When polar orthorhombic (Pca21) Hf0.5Zr0.5O2 with Ge on 6.25% of the cation sites (clamped to the polar phase's (111) plane at +2% biaxial strain, in its own lowest orientation, one quasi-random Hf15Zr15Ge2O64 cell) is calculated with r2SCAN+rVV10, the effective coordination number of Ge is 5.6, the d_mean(Ge), bond length is 1.922 Å, the effective coordination number of Hf is 6.3, the d_mean(Hf), bond length is 2.119 Å, the effective coordination number of Zr is 6.4 and the d_mean(Zr), bond length is 2.141 Å.